Computed values

At the DFT-HSE06 level, zinc replacing gold (11-fold site) in Au₂CuSn (space group R3m, #160) (doped with 6.25% zinc) shows a DOS within ~0.4 eV of EF of 0.256 states/eV per atom.
At the DFT-r2SCAN level, lithium on a lattice site in indium (space group I4/mmm, #139) (1 of 32 replaced) shows a DOS within ~0.4 eV of EF of 0.409 states/eV per atom.
At the SCAN+rVV10 level, Nb substituting for V in VW2Si6 (space group I4/mmm) (1 in 4) shows a DOS within ~0.4 eV of EF of 0.234 states/eV per atom.
According to HSEsol+SOC, a neutral N interstitial in TaWMo2N4 (space group C2) (24-atom cell) has a DOS within ~0.4 eV of EF of 0.297 states/eV per atom.
At the r²SCAN+SOC level, Ti2AgAl3 (space group C2/m) shows a DOS within ~0.4 eV of EF of 0.480 states/eV per atom.
According to DFT-PBEsol, cadmium replacing magnesium (next to 8 Au and 6 Mg) in Mg₄YAu₅ (space group P4/mmm, #123) (1 of 16 replaced) has a DOS within ~0.4 eV of EF of 0.381 states/eV per atom.
According to DFT-PBEsol, Au₅Sn₂Sb₂ (space group C2/m, #12) has a DOS within ~0.4 eV of EF of 0.379 states/eV per atom.
According to BEEF-vdW, silver replacing copper (site 3 of 3) in VPd₆Cu₅ (space group C2/m, #12) (1 of 15 replaced) has a DOS within ~0.4 eV of EF of 0.653 states/eV per atom.
According to HSEsol, HfPd₅Al (space group P4/mmm, #123) has a DOS within ~0.4 eV of EF of 0.147 states/eV per atom, a Hill shear modulus of 76.01 GPa, a Young's modulus (Voigt–Reuss–Hill average) of 199.9 GPa, a stiffness matrix element C11 of 258.6 GPa, a stiffness matrix element C12 of 143.9 GPa and a stiffness matrix element C13 of 140.2 GPa.
At the DFT-r2SCAN level, gold replacing platinum in MoPtNi₂ (space group Pnma, #62) (1 of 8 replaced) shows a DOS within ~0.4 eV of EF of 0.741 states/eV per atom.
At the DFT-PBEsol level, osmium replacing ruthenium in RuSn₂ (space group I4/mcm, #140) (1 of 8 replaced) shows a DOS within ~0.4 eV of EF of 0.670 states/eV per atom.
According to r²SCAN+D3(BJ), zirconium replacing magnesium in AlB2-type magnesium diboride (doped with 4.17% zirconium) has a DOS within ~0.4 eV of EF of 0.201 states/eV per atom.
According to DFT-HSE06, gold replacing platinum (next to 6 Mg and 3 Sc) in MgScPt (space group P31m, #157) (1 of 18 replaced) has a DOS within ~0.4 eV of EF of 0.569 states/eV per atom.
At the DFT-PBEsol level, a neutral titanium vacancy in Ti₂TaNbCo₁₂ (space group P4/mmm, #123) (simulation box of 32 atoms) shows a DOS within ~0.4 eV of EF of 1.220 states/eV per atom, a spin polarization around the Fermi energy of -42.55 %, a total spin magnetic moment of the cell of 20.14 μ_B and a highest spin moment of any atom of 1.133 μ_B.
At the r²SCAN+SOC level, HfZr₃C₂N₂ (space group Pmm2, #25) shows a DOS within ~0.4 eV of EF of 0.225 states/eV per atom.
At the optB88-vdW level, neutral antisite aluminum on the ruthenium sublattice (site 2 of 2) in Ru₃CoNi₂Al₆ (space group I4/mmm, #139) (simulation box of 24 atoms) shows a DOS within ~0.4 eV of EF of 0.373 states/eV per atom.
According to r²SCAN+rVV10, ruthenium replacing iridium (next to 6 Hf, 4 Ir and 2 Mg) in MgHf₅Ir₆ (space group C2/m, #12) (1 of 12 replaced) has a DOS within ~0.4 eV of EF of 0.482 states/eV per atom.
At the HISS level, LaY₃Te₄ (space group Cmmm, #65) shows a DOS within ~0.4 eV of EF of 0.510 states/eV per atom.
According to DFT-PBEsol, La₃PSe₂ (space group C2/m, #12) has a DOS within ~0.4 eV of EF of 0.461 states/eV per atom.
At the DFT-PBEsol level, Ta4V2MnCo5 (space group Amm2) shows a DOS within ~0.4 eV of EF of 1.183 states/eV per atom, a spin polarization around the Fermi energy of -1.93 %, a highest spin moment of any atom of 1.159 μ_B and a mixing enthalpy with respect to P63/mmc Ta₂VMn₃ and P63/mmc Ta₂VCo₃ of 8.132 meV per atom.
At the DFT-HSE06 level, a neutral niobium vacancy (12-fold site) in Nb₃VRu₄ (space group P4/mmm, #123) (simulation box of 32 atoms) shows a DOS within ~0.4 eV of EF of 0.665 states/eV per atom.
At the MS2 level, silicon replacing tin in A15 niobium-tin (space group Pm3̄n, #223) (1 of 8 replaced) shows a DOS within ~0.4 eV of EF of 1.083 states/eV per atom.
At the DFT-r2SCAN level, Mn11FePt4Pd2Ni2 (space group I4mm) (remark: doubtful: it relaxed to a cell whose proportions differ from the given one's by over 8%) shows a DOS within ~0.4 eV of EF of 0.414 states/eV per atom, a spin polarization around the Fermi energy of -29.55 % and a highest spin moment of any atom of 4.183 μ_B.
According to DFT-r2SCAN, a neutral Sc vacancy (next to 8 In and 4 Sc) in Sc3In2Al (space group P4/mmm) (24-atom cell) has a DOS within ~0.4 eV of EF of 0.677 states/eV per atom.
At the DFT-HSE06 level, a neutral Pt vacancy (4-fold site) in MgLa2Pt3Sn4 (space group P-4m2) (30-atom cell) shows a DOS within ~0.4 eV of EF of 0.321 states/eV per atom.
At the DFT (LDA) level, BaRu₂O₆ (space group P3̄1m, #162) (remark: doubtful: the average over energy may be far from the value at the Fermi level itself, and can even change the other way) shows a DOS within ~0.4 eV of EF of 0.585 states/eV per atom.
At the DFT-PBEsol level, a neutral iron vacancy in LaFe₄Cu₃O₁₂ (space group Im3̄, #204) (simulation box of 40 atoms) shows a DOS within ~0.4 eV of EF of 0.437 states/eV per atom, a spin polarization around the Fermi energy of -20.24 %, a total spin magnetic moment of the cell of 17.38 μ_B and a highest spin moment of any atom of 2.510 μ_B.
According to DFT-PBEsol, hafnium replacing tantalum (site 2 of 4) in Ta₄Nb₄AsP₇ (space group Cm, #8) (1 of 8 replaced) has a DOS within ~0.4 eV of EF of 0.324 states/eV per atom.
According to r²SCAN+SOC, Cu substituting for Au (12-fold site) in MgAu5Al (space group P4/mmm) (1 in 20) has a DOS within ~0.4 eV of EF of 0.281 states/eV per atom.
At the BEEF-vdW level, Y4SiSeS2 (space group P2/m) shows a DOS within ~0.4 eV of EF of 0.338 states/eV per atom.
According to AM05, niobium replacing tungsten in ZnWF₆ (space group R3̄, #148) (1 of 4 replaced) has a DOS within ~0.4 eV of EF of 0.999 states/eV per atom.
According to r²SCAN+SOC, YScPd₄Sn₂ (space group R3̄m, #166) has a DOS within ~0.4 eV of EF of 0.460 states/eV per atom.